Simulation summary

GGA-PBEsol run on NiAgCu2Al6 [P3m1] finished: DOS near EF (about ±0.2 eV) = 0.277 states/eV per atom, shear modulus (VRH average) = 55.54 GPa, Young's modulus (Voigt–Reuss–Hill average) = 143.9 GPa, C11 = 191.6 GPa, C12 = 85.65 GPa, C13 = 65.76 GPa
GGA-PBEsol run on ordered Zr0.5Ti0.5Si [Pmn2_1], (100) facet, thickness t = 5.6 Å finished: DOS near EF (about ±0.2 eV) = 0.556 states/eV per atom
BEEF-vdW run on TaV2Co5 [I4/mmm], (100) facet, thickness t = 3.6 Å finished: DOS near EF (about ±0.2 eV) = 1.318 states/eV per atom
GGA-PBEsol run on Nb4AlB [P4/mcc], (101) surface, 7.7 Å film finished: DOS near EF (about ±0.2 eV) = 0.785 states/eV per atom
HSE run on PdFeOTe [P4/nmm], (101) surface, 10.5 Å film (remark: doubtful: the cells may differ in a second way, such as a distortion that only some of them made, so their differences needn't come from the stated change) finished: DOS near EF (about ±0.2 eV) = 0.217 states/eV per atom, spin polarisation in the vicinity of the Fermi level = 6.25 %, maximum atom-resolved spin moment = 3.734 μB
r²SCAN+rVV10 run on Ni2ZrGe2 [P4/nmm], (100) facet, thickness t = 3.8 Å finished: DOS near EF (about ±0.2 eV) = 0.849 states/eV per atom
GGA-PBEsol run on La2RhPtP2 [P-6m2], (11-20) surface, 4.1 Å film finished: DOS near EF (about ±0.2 eV) = 0.966 states/eV per atom
r²SCAN run on Hf4NbN5 [I4/m], (001) facet, thickness t = 9.0 Å finished: DOS near EF (about ±0.2 eV) = 0.354 states/eV per atom
r²SCAN+rVV10 run on Hf4Mn [I4/m], (110) surface, 10.9 Å film finished: DOS near EF (about ±0.2 eV) = 1.135 states/eV per atom
TASK run on TiTa2 [I4/mmm], (110) surface, 7.0 Å film finished: DOS near EF (about ±0.2 eV) = 1.476 states/eV per atom
r²SCAN run on BaMnCoP2, (100) film, about 8 Å thick, with Ti for the outermost Mn finished: DOS near EF (about ±0.2 eV) = 0.346 states/eV per atom, spin polarisation in the vicinity of the Fermi level = 6.26 %, maximum atom-resolved spin moment = 2.867 μB
r²SCAN run on MnCu3Al4 [P4/mmm], (110) surface, 6.2 Å film finished: DOS near EF (about ±0.2 eV) = 0.316 states/eV per atom, spin polarisation in the vicinity of the Fermi level = -33.56 %, maximum atom-resolved spin moment = 3.879 μB
HSEsol run on YNi4GaAl2 [R-3m], (10-10) surface, 4.6 Å film finished: DOS near EF (about ±0.2 eV) = 0.414 states/eV per atom
r²SCAN run on TaVGe [Pnma], (010) facet, thickness t = 5.1 Å finished: DOS near EF (about ±0.2 eV) = 0.604 states/eV per atom, spin polarisation in the vicinity of the Fermi level = 34.09 %, maximum atom-resolved spin moment = 1.974 μB
GGA-PBEsol run on Sc2AlN3, (100) thin film, t_film ≈ 11 Å, surface ∥ parent {211}_cubic, outermost Sc → Y finished: DOS near EF (about ±0.2 eV) = 0.299 states/eV per atom
HSE run on HfZrTa2Si2 [I4mm] finished: DOS near EF (about ±0.2 eV) = 0.353 states/eV per atom